With SevenNet-l3i5 (machine-learned potential), we obtain for AlO₂SY (space group No. 99) a C44 of 47.37 GPa, a Poisson's ratio (Voigt–Reuss–Hill average) of 0.259, a longitudinal sound speed in the polycrystalline material of 7.043 km/s, a polycrystalline shear wave velocity of 4.020 km/s and a θ_D^el of 542.5 K.

Calculations on Na2ZnMnCl6 (space group R3) with PBEsol+DMFT yield a max. long-lived d moment (PM state) of 4.850 μ_B and a largest unscreened (instantaneous) d-shell local moment of 4.865 μ_B.

Calculations on Sc2Se2Te (space group Immm) (+1% biaxial strain in the (001) plane) with LDA (remark: doubtful) yield a m_e* of 0.39 m_e.

Calculations on CaCl₆CsSb (space group No. 149) with PBEsol yield a lowest Γ-point phonon frequency excluding acoustic modes (imaginary reported as negative) of 27.93 cm⁻¹, a strong-absorption onset (α = 10 μm⁻¹) of 3.565 eV, a reflectance R at λ = 589 nm of 11.09 %, a refractive index n (λ = 589 nm) of 1.998, an extinction coefficient k at 589 nm of 0.000 and a refractive index n (λ = 193 nm) of 0.944.

With PBEsol, we obtain for double perovskite BYNO (remark: doubtful) a m_e* of 0.65 m_e.

With HSE06+D3(BJ), we obtain for Mo₃Se₇TeV (space group No. 156) (remark: doubtful: it includes the strain energy of another functional's geometry) an enthalpy of formation of -0.70 eV per atom.

Calculations on C₄H₄O₂ (space group No. 2) with GLLB-SC (remark: doubtful) yield a m_h* (harmonic average over directions) of 3.590 m_e.

With PET-OMat-S (machine-learned potential), we obtain for Al₃In₄NSb₆ (space group No. 160) (remark: without LO-TO splitting) a highest optical phonon frequency at Γ of 473 cm⁻¹.